DFT results

crystal & space group & theory & result \\
\hline
silver selenide (Ag$_2$Se) & No. 129 & r²SCAN+rVV10 & electrons per atom (filled shells, Ag 4d) 9.8; band centre from the valence band top (filled shells, Ag 4d) -4.15 eV; electrons per atom (filled shells, Se 4p) 4.8; band centre from the valence band top (filled shells, Se 4p) -3.16 eV \\
PuYNaCl$_6$ & No. 163 & r²SCAN+U & electrons per atom (filled shells, Cl 3p) 5.5; band centre from the valence band top (filled shells, Cl 3p) -5.73 eV \\
BiY$_4$PSe$_2$ & No. 10 & r²SCAN+rVV10 & electrons per atom (filled shells, Y 4d) 2.1; electrons per atom (filled shells, Bi 6s) 1.5; band centre from the Fermi level (filled shells, Bi 6s) -11.51 eV; electrons per atom (filled shells, Bi 6p) 3.8; band centre from the Fermi level (filled shells, Bi 6p) -2.80 eV; electrons per atom (filled shells, P 3p) 4.0 \\
Pb$_3$Pt$_3$Eu$_2$La & No. 38 & DFT (r2SCAN) & electrons per atom (filled shells, Eu 4f) 6.8; band centre from the Fermi level (filled shells, Eu 4f) -0.32 eV; electrons per atom (filled shells, Pt 5d) 9.0; band centre from the Fermi level (filled shells, Pt 5d) -3.15 eV; electrons per atom (filled shells, Pb 6s) 1.5; band centre from the Fermi level (filled shells, Pb 6s) -8.89 eV \\
Ca3Rh(CN)3 & P63/m & DFT (r2SCAN) & electrons per atom (filled shells, Rh 4d) 8.1; band centre from the valence band top (filled shells, Rh 4d) -3.27 eV; electrons per atom (filled shells, C 2p) 2.8; band centre from the valence band top (filled shells, C 2p) -5.94 eV; electrons per atom (filled shells, N 2p) 4.0; band centre from the valence band top (filled shells, N 2p) -5.44 eV \\
Zn$_2$Rh$_3$Si & No. 65 & DFT (r2SCAN) & electrons per atom (filled shells, Rh 4d) 8.6; band centre from the Fermi level (filled shells, Rh 4d) -2.84 eV; electrons per atom (filled shells, Zn 3d) 10; band centre from the Fermi level (filled shells, Zn 3d) -7.29 eV; electrons per atom (filled shells, Si 3p) 2.8; band centre from the Fermi level (filled shells, Si 3p) -4.99 eV \\
Ba2DyCu3O7 & Pmmm & DFT (r2SCAN) & electrons per atom (filled shells, Ba 5p) 5.9; band centre from the Fermi level (filled shells, Ba 5p) -10.89 eV; electrons per atom (filled shells, Dy 5d) 1.2; band centre from the Fermi level (filled shells, Dy 5d) -3.71 eV; electrons per atom (filled shells, Cu 3d) 9.2; band centre from the Fermi level (filled shells, Cu 3d) -2.78 eV \\
gamma-barium metaphosphate & - & DFT (r2SCAN) & electrons per atom (filled shells, Ba 5p) 6.0; band centre from the valence band top (filled shells, Ba 5p) -9.65 eV; electrons per atom (filled shells, P 3p) 1.1; band centre from the valence band top (filled shells, P 3p) -5.34 eV; electrons per atom (filled shells, O 2p) 5.1; band centre from the valence band top (filled shells, O 2p) -2.59 eV \\
In$_3$Cu$_8$Zr & No. 156 & DFT (r2SCAN) & electrons per atom (filled shells, Zr 4d) 3.2; band centre from the Fermi level (filled shells, Zr 4d) -2.70 eV; electrons per atom (filled shells, Cu 3d) 9.7; band centre from the Fermi level (filled shells, Cu 3d) -3.37 eV; electrons per atom (filled shells, In 5s) 1.2; band centre from the Fermi level (filled shells, In 5s) -6.25 eV \\
GaRa$_2$HP$_4$O$_{14}$ & No. 2 & DFT (r2SCAN) & electrons per atom (filled shells, P 3p) 1.1; band centre from the valence band top (filled shells, P 3p) -5.19 eV; electrons per atom (filled shells, O 2p) 5.1; band centre from the valence band top (filled shells, O 2p) -2.65 eV \\
Lu3Cu4Ge4 & Immm & DFT (r2SCAN) & electrons per atom (filled shells, Lu 5d) 2.3; band centre from the Fermi level (filled shells, Lu 5d) -3.14 eV; electrons per atom (filled shells, Lu 4f) 14; band centre from the Fermi level (filled shells, Lu 4f) -5.02 eV; electrons per atom (filled shells, Cu 3d) 9.7; band centre from the Fermi level (filled shells, Cu 3d) -3.51 eV \\
YCoSn2 & Immm & DFT (r2SCAN) & electrons per atom (filled shells, Sn 5p) 2.8; band centre from the Fermi level (filled shells, Sn 5p) -2.98 eV \\
C$_{17}$H$_{18}$FeO & No. 1 & r²SCAN+rVV10 & electrons per atom (filled shells, Fe 3d) 6.7; band centre from the valence band top (filled shells, Fe 3d) -0.61 eV; electrons per atom (filled shells, H 1s) 0.7; band centre from the valence band top (filled shells, H 1s) -6.55 eV; electrons per atom (filled shells, C 2p) 2.8; band centre from the valence band top (filled shells, C 2p) -5.43 eV \\
AgRuSrP & No. 129 & DFT (r2SCAN) & electrons per atom (filled shells, Ru 4d) 7.6; band centre from the Fermi level (filled shells, Ru 4d) -2.99 eV; electrons per atom (filled shells, Ag 4d) 9.9; band centre from the Fermi level (filled shells, Ag 4d) -4.85 eV; electrons per atom (filled shells, P 3p) 3.8; band centre from the Fermi level (filled shells, P 3p) -4.46 eV \\
BaY3F11 & Pmma & DFT (r2SCAN) & electrons per atom (filled shells, Ba 5p) 5.9; band centre from the valence band top (filled shells, Ba 5p) -8.65 eV; electrons per atom (filled shells, Y 4d) 0.9; band centre from the valence band top (filled shells, Y 4d) -2.77 eV; electrons per atom (filled shells, F 2p) 5.6; band centre from the valence band top (filled shells, F 2p) -2.04 eV \\
Pt$_4$NiTa & No. 65 & DFT (r2SCAN) & electrons per atom (filled shells, Ta 5d) 3.8; band centre from the Fermi level (filled shells, Ta 5d) -4.08 eV; electrons per atom (filled shells, Ni 3d) 8.8; band centre from the Fermi level (filled shells, Ni 3d) -1.73 eV; electrons per atom (filled shells, Pt 5d) 8.9; band centre from the Fermi level (filled shells, Pt 5d) -3.78 eV \\
PuCu$_2$Ag$_3$O$_6$ & No. 12 & r²SCAN+U & electrons per atom (filled shells, Ag 4d) 9.7; band centre from the valence band top (filled shells, Ag 4d) -3.54 eV; electrons per atom (filled shells, Cu 3d) 9.2; band centre from the valence band top (filled shells, Cu 3d) -2.34 eV; electrons per atom (filled shells, Pu 6d) 1.6; band centre from the valence band top (filled shells, Pu 6d) -4.80 eV \\
12H-V$_2$Ru$_2$Ba$_6$Na$_2$O$_{17}$ & - & DFT (r2SCAN) & electrons per atom (filled shells, Ba 5p) 5.9; band centre from the valence band top (filled shells, Ba 5p) -11.52 eV; electrons per atom (filled shells, Ru 4d) 5.6; band centre from the valence band top (filled shells, Ru 4d) -4.11 eV; electrons per atom (filled shells, V 3d) 3.0; band centre from the valence band top (filled shells, V 3d) -4.15 eV \\
Tl2SnVBr6 & P21/c & r²SCAN+U+rVV10 & electrons per atom (filled shells, V 3d) 3.6; band centre from the valence band top (filled shells, V 3d) -0.92 eV; electrons per atom (filled shells, Br 4p) 5.4; band centre from the valence band top (filled shells, Br 4p) -2.80 eV \\
Au$_4$LaGe$_2$ & No. 136 & DFT (r2SCAN) & electrons per atom (filled shells, Ge 4s) 1.5; band centre from the Fermi level (filled shells, Ge 4s) -8.85 eV; electrons per atom (filled shells, Ge 4p) 3.1; band centre from the Fermi level (filled shells, Ge 4p) -3.46 eV \\
InKCs$_2$H$_6$ & No. 225 & DFT (r2SCAN) & electrons per atom (filled shells, In 5p) 2.0; band centre from the valence band top (filled shells, In 5p) -2.27 eV; electrons per atom (filled shells, H 1s) 1.4; band centre from the valence band top (filled shells, H 1s) -1.54 eV \\
SrLaMgNbO6 & I-4 & DFT (r2SCAN) & electrons per atom (filled shells, O 2p) 5.0; band centre from the valence band top (filled shells, O 2p) -1.75 eV \\
WRuPt4 & C2/m & DFT (r2SCAN) & electrons per atom (filled shells, W 5d) 4.8; band centre from the Fermi level (filled shells, W 5d) -3.69 eV; electrons per atom (filled shells, Ru 4d) 7.2; band centre from the Fermi level (filled shells, Ru 4d) -3.00 eV; electrons per atom (filled shells, Pt 5d) 8.9; band centre from the Fermi level (filled shells, Pt 5d) -4.18 eV \\
MgCo3B2 & P6/mmm & DFT (r2SCAN) & electrons per atom (filled shells, Co 3d) 7.9; band centre from the Fermi level (filled shells, Co 3d) -2.12 eV; electrons per atom (filled shells, B 2p) 2.7; band centre from the Fermi level (filled shells, B 2p) -4.43 eV \\
C$_{12}$H$_4$Cl$_8$CrN$_2$ & No. 15 & r²SCAN+rVV10 & electrons per atom (filled shells, Cr 3d) 4.4; band centre from the valence band top (filled shells, Cr 3d) -3.49 eV; electrons per atom (filled shells, C 2p) 2.5; band centre from the valence band top (filled shells, C 2p) -5.28 eV; electrons per atom (filled shells, N 2p) 3.6; band centre from the valence band top (filled shells, N 2p) -4.03 eV \\
RhLa$_7$Cl$_{12}$ & No. 148 & r²SCAN+rVV10 & electrons per atom (filled shells, La 5d) 1.7; band centre from the valence band top (filled shells, La 5d) -3.33 eV; electrons per atom (filled shells, La 4f) 0.2; band centre from the valence band top (filled shells, La 4f) -3.34 eV; electrons per atom (filled shells, Rh 4d) 8.0; band centre from the valence band top (filled shells, Rh 4d) -3.09 eV \\
ZrLa$_2$CaO$_6$ & No. 148 & DFT (r2SCAN) & electrons per atom (filled shells, La 5d) 1.2; band centre from the valence band top (filled shells, La 5d) -1.98 eV; electrons per atom (filled shells, La 4f) 0.2; band centre from the valence band top (filled shells, La 4f) -1.19 eV; electrons per atom (filled shells, Zr 4d) 1.7; band centre from the valence band top (filled shells, Zr 4d) -2.51 eV \\
Pt$_2$Pd$_4$La$_3$Si$_6$ & No. 99 & DFT (r2SCAN) & electrons per atom (filled shells, Pt 5d) 8.9; band centre from the Fermi level (filled shells, Pt 5d) -4.44 eV; electrons per atom (filled shells, Si 3p) 2.8; band centre from the Fermi level (filled shells, Si 3p) -3.46 eV \\
ZnMn$_2$ & No. 63 & DFT (r2SCAN) & electrons per atom (filled shells, Mn 3d) 5.7; band centre from the Fermi level (filled shells, Mn 3d) -3.36 eV; electrons per atom (filled shells, Zn 3d) 9.9; band centre from the Fermi level (filled shells, Zn 3d) -7.59 eV \\
TlLiCsCl$_3$ & No. 11 & r²SCAN+rVV10 & electrons per atom (filled shells, Cs 5p) 6.0; band centre from the valence band top (filled shells, Cs 5p) -6.84 eV; electrons per atom (filled shells, Tl 6s) 1.9; band centre from the valence band top (filled shells, Tl 6s) -2.91 eV; electrons per atom (filled shells, Tl 6p) 0.8; electrons per atom (filled shells, Cl 3p) 5.7 \\
Sr2InGe2 & P4/mbm & DFT (r2SCAN) & electrons per atom (filled shells, In 5s) 1.3; band centre from the Fermi level (filled shells, In 5s) -5.24 eV; electrons per atom (filled shells, In 5p) 2.3; band centre from the Fermi level (filled shells, In 5p) -2.13 eV; electrons per atom (filled shells, Ge 4s) 1.5; band centre from the Fermi level (filled shells, Ge 4s) -8.06 eV \\
AlPt$_4$Ca$_2$Ge$_3$ & No. 115 & DFT (r2SCAN) & electrons per atom (filled shells, Pt 5d) 9.1; band centre from the Fermi level (filled shells, Pt 5d) -3.99 eV; electrons per atom (filled shells, Al 3p) 2.2; band centre from the Fermi level (filled shells, Al 3p) -3.81 eV; electrons per atom (filled shells, Ge 4s) 1.5; band centre from the Fermi level (filled shells, Ge 4s) -9.35 eV \\